DFT results

## Al(acac)I2 adsorbed on Ni2Al3(10-11) with Al termination, acac: acetylacetonate
rev-vdW-DF2 results
remark: some starts fell apart, so it may be short-lived
longest Al-I bond length within the adsorbate: 2.58 Å